Simulation summary

AgRb2Sb (space group Cmcm), (100)-plane biaxial strain: +0.8% by DFT-PBEsol -> longest distance from Ag to its first shell of neighbours 2.679 Å, strain normal to the (100) plane -0.341 %
MoSSe, sheet, -1% biaxial strain in its plane by PBE0@PBE -> ionization energy 6.09 eV
ZrSiCSn (space group P3m1) by PET-OMat-S (machine-learned potential) (remark: doubtful: the cell's symmetry or starting geometry may have kept it from a lower structure) -> formation energy 0.44 eV per atom
Ti2LiNaO4 (space group C2/m), under biaxial strain of +2% in the (001) plane, other dimensions fixed by DFT (LDA) -> density of states within about 0.2 eV of the Fermi level 0.474 states/eV per atom
L12 PtNi3 (space group Pm-3m) by SevenNet-l3i5 (machine-learned potential) -> longitudinal speed of sound in a polycrystal 4.981 km/s, transverse speed of sound in a polycrystal 2.458 km/s, elastic Debye temperature 357.4 K
AlInSc2N4 (space group P2/m), (010)-plane biaxial strain: -1% by DFT-PBE -> longest distance from N to its first shell of neighbours 2.302 Å, strain normal to the (010) plane 0.543 %
Ti3HfO8 (space group P2/m) by GW (G₀W₀@PBE) -> theoretical band gap 3.48 eV
Ti2SrBaO6 (space group Pm), (001)-plane biaxial strain: +1.2% by DFT-PBE -> energy relative to the unstrained cell 1.552 meV/atom, mean in-plane stress, positive in tension 1.667 GPa
NiLiP2O7 (space group C2) by DFT (r2SCAN) (remark: doubtful: the gap is so narrow that the bands may be crossed or inverted) -> theoretical band gap 0.10 eV
GaInSe2, 2D slab by HSE03 (remark: doubtful) -> ionization energy 6.38 eV
Al4P2AsSb (space group P-42m), -3.6% uniaxial strain along [110] by MACE-MPA-0 (machine-learned potential) -> volume 22.9 Å³ per atom
Zr3Hf2N5 (space group R-3m), +1% axial strain along [010] at fixed cross-section by DFT-PBE -> mean distance to the nearest neighbour 2.274 Å, shortest distance from Zr to its first shell of neighbours 2.290 Å, longest distance from Zr to its first shell of neighbours 2.331 Å